Simulation summary

We ran r2SCAN on the (S_C + B_Si) complex in 4H-silicon carbide (in its lowest form at each charge) (remark: not checked against measurements) and found that its lowest principal value of the elastic dipole (positive if it expands the crystal) (charge +1, Fermi level at the valence band top) is -0.3 eV, its middle principal value of the elastic dipole (positive if it expands the crystal) (charge +1, Fermi level at the valence band top) is 3.8 eV and its highest principal value of the elastic dipole (positive if it expands the crystal) (charge +1, Fermi level at the valence band top) is 7.4 eV.
We ran DD-r²SCAN on the (V_O + Sc_Hf) complex in baddeleyite-type hafnia (in its lowest form at each charge) (remark: not checked against measurements) and found that its lowest principal value of the elastic dipole (positive if it expands the crystal) (charge +1, Fermi level at the valence band top) is -5.3 eV, its middle principal value of the elastic dipole (positive if it expands the crystal) (charge +1, Fermi level at the valence band top) is -0.5 eV and its highest principal value of the elastic dipole (positive if it expands the crystal) (charge +1, Fermi level at the valence band top) is 2.3 eV.